First-principles data

| Compound | Space group | System | Method | Remark | Result |
|---|---|---|---|---|---|
| monoclinic ZrO2 | P21/c | Ge on Zr's site next to Hf on Zr's site, charge +1, spin 1/2, about C1 symmetry, nucleus: O with 1 Ge at 1.92 Å, 1 Hf at 2.26 Å and 2 Zr at 2.28 to 2.79 Å, 2.46 Å from the atom with the most spin | r2SCAN on HSE06 geometries | in a test radical the isotropic part was over 25% off the all-electron value | isotropic hyperfine parameter a for ¹⁷O -21.2 MHz; axial component of the ¹⁷O hyperfine tensor, (A∥ − A_iso)/2 -19.2 MHz |
| ZrSiO4 | I41/amd, no. 141 | yttrium-phosphorus pair (Y_Zr–P_Si), charge +1, spin 1/2, about Cs symmetry, nucleus: O with 1 Si at 1.60 Å and 2 Zr at 2.15 to 2.30 Å, 2.67 Å from the atom with the most spin, mean of 2 alike | r2SCAN on HSE06 geometries | in a test radical the isotropic part was over 25% off the all-electron value | isotropic hyperfine parameter a for ¹⁷O -5.79 MHz; axial component of the ¹⁷O hyperfine tensor, (A∥ − A_iso)/2 -10.4 MHz |
| ordered Hf0.5Zr0.5O2 | Pc, no. 7 | carbon-aluminum pair (C_O–Al_Hf), polar orthorhombic phase, Hf and Zr in alternate (001) planes, charge 0, spin 1/2, on the O site with 2 Hf and 1 Zr at a mean 2.11 Å, about C1 symmetry, nucleus: O with 1 C at 1.47 Å, 1 Hf at 2.11 Å and 2 Zr at 2.25 to 2.78 Å, 1.47 Å from the atom with the most spin | r2SCAN on HSE06 geometries | in a test radical the isotropic part was over 25% off the all-electron value | isotropic hyperfine parameter a for ¹⁷O -17.3 MHz; axial component of the ¹⁷O hyperfine tensor, (A∥ − A_iso)/2 -10.1 MHz |
| monoclinic HfO2 | P21/c, no. 14 | silicon-lutetium pair (Si_Hf–Lu_Hf), charge 0, spin 1/2, about C1 symmetry, nucleus: O with 3 Hf at 2.05 to 2.12 Å, 2.72 Å from the atom with the most spin | DD-PBE0 on HSE06 geometries | a lower, rearranged state exists | isotropic hyperfine parameter a for ¹⁷O -3.49 MHz; axial component of the ¹⁷O hyperfine tensor, (A∥ − A_iso)/2 -2.80 MHz; ¹⁷O CQ -0.70 MHz; net spin within the atom's Voronoi cell 0.015 electrons |
| α-quartz SiO2 | - | copper-tin pair (Cu_i–Sn_Si), charge +2, spin 1/2, about C1 symmetry, nucleus: O with 2 Si at 1.62 to 1.65 Å, 2.58 Å from the atom with the most spin | PBEsol on HSE06 geometries | - | isotropic hyperfine parameter a for ¹⁷O -10.7 MHz; axial component of the ¹⁷O hyperfine tensor, (A∥ − A_iso)/2 -3.80 MHz; ¹⁷O CQ -4.57 MHz; net spin within the atom's Voronoi cell 0.021 electrons |
| tetragonal SrTiO3 | - | substitutional cobalt impurity at the titanium site (Co_Ti), charge -1, spin 2, about C1 symmetry, nucleus: O with 1 Ti at 1.87 Å, 1 Co at 2.01 Å and 4 Sr at 2.68 to 2.80 Å, 2.01 Å from the atom with the most spin, mean of 4 alike | HSE06 | the ground state is unsure; some of the distortion may be the host's own | isotropic hyperfine parameter a for ¹⁷O -15.6 MHz; axial component of the ¹⁷O hyperfine tensor, (A∥ − A_iso)/2 -3.19 MHz; ¹⁷O CQ -1.78 MHz; EFG asymmetry (Vxx − Vyy)/Vzz 0.22; net spin within the atom's Voronoi cell 0.080 electrons; spin-up minus spin-down s occupation in the atom's PAW sphere 0.008 electrons |
| bixbyite Y2O3 | - | nitrogen-germanium pair (N_O–Ge_Y), charge +1, spin 1/2, on the Y site with 6 O at a mean 2.28 Å, about C1 symmetry, nucleus: O with 3 Y at 2.18 to 2.22 Å, 2.75 Å from the atom with the most spin | r2SCAN on HSE06 geometries | in a test radical the isotropic part was over 25% off the all-electron value | isotropic hyperfine parameter a for ¹⁷O -22.5 MHz; axial component of the ¹⁷O hyperfine tensor, (A∥ − A_iso)/2 -13.9 MHz |
| hexagonal La2O3 | - | yttrium-hafnium pair (Y_La–Hf_La), charge 0, spin 1/2, about C1 symmetry, nucleus: O with 1 Y at 2.23 Å and 3 La at 2.34 to 2.59 Å, part of the defect, 4.9 Å from the atom with the most spin | DD-PBE0 on HSE06 geometries | - | isotropic hyperfine parameter a for ¹⁷O -2.14 MHz; axial component of the ¹⁷O hyperfine tensor, (A∥ − A_iso)/2 -0.16 MHz; net spin within the atom's Voronoi cell 0.003 electrons |
| theta-Al2O3 | - | hydrogen-vacancy pair (H_i–V_O), charge 0, spin 1/2, on the O site with 3 Al at a mean 1.79 Å, about Cs symmetry, nucleus: O with 4 Al at 1.80 to 2.01 Å, 3.43 Å from the atom with the most spin, mean of 2 alike | r2SCAN on HSE06 geometries | this charge is never the stable one; in a test radical the isotropic part was over 25% off the all-electron value | isotropic hyperfine parameter a for ¹⁷O -13.5 MHz; axial component of the ¹⁷O hyperfine tensor, (A∥ − A_iso)/2 -2.08 MHz |
| HfSiO4 | I41/amd | Y on Hf's site next to Y on Hf's site, charge 0, spin 1, about C2h symmetry, nucleus: O with 1 Si at 1.59 Å, 1 Hf at 2.10 Å and 1 Y at 2.36 Å, 2.49 Å from the atom with the most spin, mean of 2 alike | r2SCAN on HSE06 geometries | in a test radical the isotropic part was over 25% off the all-electron value | isotropic hyperfine parameter a for ¹⁷O -0.93 MHz; axial component of the ¹⁷O hyperfine tensor, (A∥ − A_iso)/2 -2.66 MHz |
| magnesium oxide (MgO) | Fm-3m, no. 225 | sodium-boron pair (Na_Mg–B_Mg), charge -1, spin 1/2, about Cs symmetry, nucleus: O with 1 B at 1.57 Å and 5 Mg at 2.08 to 2.32 Å, 1.57 Å from the atom with the most spin | DD-PBE0 on HSE06 geometries | - | isotropic hyperfine parameter a for ¹⁷O -64.6 MHz; axial component of the ¹⁷O hyperfine tensor, (A∥ − A_iso)/2 -5.87 MHz; ¹⁷O CQ -4.21 MHz; net spin within the atom's Voronoi cell 0.043 electrons |
| wurtzite ZnO | P63mc | Ag on Zn's site next to N on O's site, charge -1, spin 1/2, about C3v symmetry, nucleus: O with 4 Zn at 1.95 to 1.99 Å, 3.29 Å from the atom with the most spin, mean of 6 alike | r2SCAN on HSE06 geometries | in a test radical the isotropic part was over 25% off the all-electron value | isotropic hyperfine parameter a for ¹⁷O 1.75 MHz; axial component of the ¹⁷O hyperfine tensor, (A∥ − A_iso)/2 -0.19 MHz |
| tetragonal GeO2 | - | substitutional cadmium impurity at the germanium site (Cd_Ge), charge 0, spin 1, about D2h symmetry, nucleus: O with 3 Ge at 1.87 to 1.91 Å, 4.44 Å from the atom with the most spin, mean of 8 alike | PBEsol on HSE06 geometries | not a gapped ground state in this method | isotropic hyperfine parameter a for ¹⁷O -1.05 MHz; axial component of the ¹⁷O hyperfine tensor, (A∥ − A_iso)/2 -2.35 MHz; ¹⁷O CQ 7.46 MHz; net spin within the atom's Voronoi cell 0.028 electrons |
| beta-Ga2O3 | C2/m | Fe on Ga's site next to Zr on Ga's site, charge +1, spin 5/2, on the Ga site with 6 O at a mean 2.00 Å and the Ga site with 6 O at a mean 2.00 Å, about C1 symmetry, nucleus: O with 3 Ga at 1.87 to 2.10 Å and 1 Fe at 2.05 Å, 2.05 Å from the atom with the most spin | DD-PBE0 on HSE06 geometries | - | isotropic hyperfine parameter a for ¹⁷O -9.97 MHz; axial component of the ¹⁷O hyperfine tensor, (A∥ − A_iso)/2 -2.93 MHz; ¹⁷O CQ -2.57 MHz; net spin within the atom's Voronoi cell 0.087 electrons |